Computed values

Compound & Symmetry & Case & Method & Remark & Electron affinity χ [eV] \\
\hline
VRb2Se5(001) surface & C2, no. 5 & thickness t = 4.9 Å & PBEsol & not the ground state & 2.78 \\
Ga4InP4Sb(100) surface & Imm2, no. 44 & thickness t = 4.0 Å & PBEsol & - & 3.91 \\
Bi2Sb2S3Se3 & - & nanosheet & HISS & doubtful & 4.24 \\
AlInPAs(100) surface & Pmn21, no. 31 & thickness t = 10.2 Å & r2SCAN & - & 4.16 \\